First-principles data

formula	symmetry	theory	D(E) averaged from about 0.4 eV below to about 0.4 eV above E$_F$ [states/eV per atom]	VCoGe–WCoGe mixing energy (Pnma endmembers as reference) [meV atom⁻¹]
VW3Co4Ge4	Pm	PBEsol	0.773	-6.334